DFT results

Compound & Space group & Method & Result \\
\hline
CrSn & P2$_1$2$_1$2$_1$, #19 & PBEsol & density of states N(E) averaged over approximately E$_F$ ± 0.2 eV 0.836 states/eV per atom; largest single-site spin moment (m$_{max}$) 2.391 μ_B \\
Ca$_2$NiGa$_3$Al$_4$ & P-4m2, #115 & r2SCAN+rVV10 & density of states N(E) averaged over approximately E$_F$ ± 0.2 eV 0.320 states/eV per atom \\